Simulation summary

Crystal  Symmetry  Theory  Bulk modulus B0 [GPa]
Pt8SnGe  C2/m  MACE-MPA-0 (machine-learned potential)  189
Na3TaS2Se2  Fmm2  DFT (PBEsol)  23
ullmannite-type IrSbSe  -  DFT (PBEsol)  151
TaNb2S6H3  Cm  rVV10  59
Be2CdZnTe4  I-4  DFT (PBEsol)  52
YRhIn2  Cmcm  DFT (PBEsol)  99
PbSiS4  I-4  DFT (PBEsol)  15
Rb4Na2PAs  P-6m2  PET-MAD-S 1.6 (machine-learned potential)  15